DFT results

At the r²SCAN+rVV10 level, the band of the bend of OH bonded to Si (mixed with the Si-O stretch of OH bonded to Si; motion of the slab's own bonds; 2 modes per cell) at the reacting site before the step O-H* + SiMe3(NEt2) → O-SiMe2(NEt2)* + CH4 on α-cristobalite SiO2(101) with a single-silanol density of 4.9 nm⁻² (computational cell 1.6 nm² in area) (remark: such values missed their lab check in r2SCAN+rVV10) shows an intensity-weighted average harmonic wavenumber of 982 cm-1.